Computed values

Within r2SCAN meta-GGA, In$_2$ZnMgCa$_4$ in R$\bar{3}$m is found to have a states at the Fermi level of 0.43 per eV per atom.